DFT results

Sr5Se2S2Te (Cm) was studied in r²SCAN, where its static k value equals 11.6.
Within LDA, Bi2ScSbS6 (P1) is found to have an average electron effective mass of 0.51 m_e.
Within SevenNet-0 (machine-learned potential), Cu2CaSiSe4 (I-42m) (remark: doubtful: it relaxed to a cell whose proportions differ from the given one's by over 8%; without LO-TO splitting) is found to have a highest optical phonon frequency at Γ of 384 cm-1.
AlIn3N3P (P3m1) was studied in r²SCAN, where its cell parameter a equals 3.558 Å, its cell length c equals 11.94 Å, its mass per unit volume equals 5.636 g/cm³ and its mean nearest-neighbour distance equals 2.118 Å.
Within PBEsol+SOC, CaMnF6 (R-3) (-4.5% uniaxial strain along [0001]) is found to have a net magnetization of 0.37 Bohr magnetons per atom.
Within GGA-PBEsol, CdHg3ZnS5 (Imm2) (at 2 GPa) is found to have a computed minimum direct band gap of 0.154 eV.
Within LDA, CuLaGe2 (R-3m) is found to have an electronic density of states near the Fermi level (within about 0.2 eV) of 0.273 states/eV per atom and a ⟨vF⟩ of 4.654 10⁵ m/s.
Within r²SCAN+D3(BJ)-ATM, RhLiAgNaH6 (F-43m) (remark: doubtful: the cell and its end members may not have kept one structure) is found to have an energy relative to the composition-weighted average of Na2LiRhH6 and Ag2LiRhH6 in their Fm-3m forms of -7.808 meV/atom.